First-principles data

formula  symmetry  system  theory  WF [eV]
Ti6RuCu5  Cmm2  (010) surface, 19.6 Å film  r2SCAN+rVV10  4.34
strontium palladium indium silicide (SrPd₂InSi)  P4/nmm  (100) slab, 6.5-Å-thick slab  optB88-vdW  3.85
calcium copper silicide (Ca₃Cu₄Si₂)  C2/m  (010) slab, 6.0-Å-thick slab  hybrid DFT (HSE06)  3.58
LuNi  Pnma  (010) surface, 4.0 Å film  hybrid DFT (HSE06)  3.30